First-principles data

Co1 Fe2 Mn2 Ni1 (P4mm); PBEsol (remark: doubtful); density of states N(E) averaged over approximately EF ± 0.2 eV: 1.241 states/eV per atom; spin polarization around the Fermi energy: -26.10 %; Voigt–Reuss–Hill shear modulus: 137.6 GPa; Young's modulus (Voigt–Reuss–Hill average): 342.5 GPa; C11: 482.2 GPa; C12: 40.56 GPa
L12-ordered CoPt₃, +2.4% shear strain between [110] and [001]; PBEsol; density of states N(E) averaged over approximately EF ± 0.2 eV: 1.368 states/eV per atom; Fermi-surface average of vF: 3.221 10⁵ m/s; spin polarization around the Fermi energy: -39.33 %; maximum local spin moment: 1.941 μB; ΔE vs. the undeformed cell: 3.403 meV/atom; τ: 3.226 GPa; vs measured: unstrained CoPt3 (L1_2 ordered, Pm-3m): ordered moment = 1.64 μB (for Co, bulk, chemically ordered, polarized neutron scattering)
C3 Hf2 Mo1 (P3m1); PBEsol; density of states N(E) averaged over approximately EF ± 0.2 eV: 0.619 states/eV per atom; Voigt–Reuss–Hill shear modulus: 45.59 GPa; Young's modulus (Voigt–Reuss–Hill average): 126.6 GPa; C11: 264.6 GPa; C12: 159.1 GPa; C13: 139.9 GPa
Cu1 Nb1 Pd2 (P4/mmm); WC; density of states N(E) averaged over approximately EF ± 0.2 eV: 1.887 states/eV per atom; Fermi-surface average of vF: 1.960 10⁵ m/s
Al1 Ge1 Pt2 Sr1 (I4̄m2); rev-vdW-DF2; density of states N(E) averaged over approximately EF ± 0.2 eV: 0.474 states/eV per atom
Ge1 Hf1 S1 (P4/nmm); HSE06; density of states N(E) averaged over approximately EF ± 0.2 eV: 0.080 states/eV per atom
BaAu (P63/mmc); HSE06; density of states N(E) averaged over approximately EF ± 0.2 eV: 0.495 states/eV per atom; Fermi-surface average of vF: 4.773 10⁵ m/s
Au2 Ba1 Rh1 (R3̄m), on the lattice of BaRhCu2; PBEsol; density of states N(E) averaged over approximately EF ± 0.2 eV: 0.687 states/eV per atom; Fermi-surface average of vF: 3.904 10⁵ m/s; direction-averaged ωp: 4.067 eV; in-plane Drude plasma frequency: 4.575 eV; Drude ħω_p (c-axis component): 2.787 eV; orientation-averaged ρλ product: 13.30 10⁻¹⁶ Ω m²
Mo3 Ta1 W2 (P4mm); HSEsol; density of states N(E) averaged over approximately EF ± 0.2 eV: 0.366 states/eV per atom
C2 Ta1 V1 W2 (Cm); r²SCAN+SOC; density of states N(E) averaged over approximately EF ± 0.2 eV: 0.546 states/eV per atom
Al1 Cu2 Ti1 (P4/mmm); PBEsol; density of states N(E) averaged over approximately EF ± 0.2 eV: 0.834 states/eV per atom; Fermi-surface average of vF: 3.227 10⁵ m/s
Au2 Cu1 Ni1 Sn2 (Immm), +2.25% uniaxial strain along [001]; HSE06; density of states N(E) averaged over approximately EF ± 0.2 eV: 0.306 states/eV per atom; ΔE vs. the undeformed cell: 3.078 meV/atom; σ_uniaxial (tensile > 0): 2.576 GPa
BaSrAuGe (R3m), on the lattice of BaSrCuGe; HISS; density of states N(E) averaged over approximately EF ± 0.2 eV: 0.568 states/eV per atom; Fermi-surface average of vF: 3.953 10⁵ m/s
Cu1 Rh1 Te4 (P2/m), -1.6% uniaxial strain along [100]; rev-vdW-DF2; density of states N(E) averaged over approximately EF ± 0.2 eV: 0.321 states/eV per atom
Ag1 Mg1 Pd1 Zn1 (F4̄3m), on the lattice of MgRhPdZn; rSCAN; density of states N(E) averaged over approximately EF ± 0.2 eV: 0.292 states/eV per atom; Fermi-surface average of vF: 11.82 10⁵ m/s
Zr3In2Al (P4/mmm); HSE06; density of states N(E) averaged over approximately EF ± 0.2 eV: 0.510 states/eV per atom
ordered TiPtNiIn₀.₅Al₀.₅ (P4̄m2), -1% uniaxial strain along [001]; OFR2; density of states N(E) averaged over approximately EF ± 0.2 eV: 0.765 states/eV per atom
ordered In₀.₅Ga₀.₅P₀.₂₅Sb₀.₇₅ (R3m); GAM; density of states N(E) averaged over approximately EF ± 0.2 eV: 0.040 states/eV per atom
Al2 Mn3 Zr1 (P4/mmm); rev-vdW-DF2+SOC; density of states N(E) averaged over approximately EF ± 0.2 eV: 1.034 states/eV per atom; largest absolute orbital contribution to an atom's magnetic moment: 0.026 μB
Mg1 Si2 Sr1 Zn1 (I4̄m2), on the lattice of SrAgZnSi2; LDA; density of states N(E) averaged over approximately EF ± 0.2 eV: 0.247 states/eV per atom
In1 Mg1 Pt2 (I4/mmm); HISS+SOC; density of states N(E) averaged over approximately EF ± 0.2 eV: 0.177 states/eV per atom; Fermi-surface average of vF: 13.06 10⁵ m/s
ScHfO (P4/nmm); optB86b-vdW; density of states N(E) averaged over approximately EF ± 0.2 eV: 0.550 states/eV per atom
C1 Si7 (P4̄m2); r2SCAN; density of states N(E) averaged over approximately EF ± 0.2 eV: 0.025 states/eV per atom
Al4 As3 In1 N2 (I4̄m2), on the lattice of GaAl4N2As3; WC; density of states N(E) averaged over approximately EF ± 0.2 eV: 0.119 states/eV per atom